Simulation summary

0.25 ML O(hcp)/Ru(0001)-(2×2), surface Ru atom (bonded to 9 Ru, and to 2 C of the adsorbate; 1.1 Å below the adsorbate-free surface's top heavy atom; one of 2 alike) beside intact adsorbed benzaldehyde, coverage 0.99 per nm² / r2SCAN on r2SCAN+rVV10 geometries (remark: a bond of the surface opens) / atoms-in-molecules (AIM) charge on Ru in the ground state 0.07 e / Bader charge of Ru with the core hole (hole charge included) -0.22 e / range of initial-state Ru 3d5/2 core-level shifts among like atoms (max − min) 0.24 eV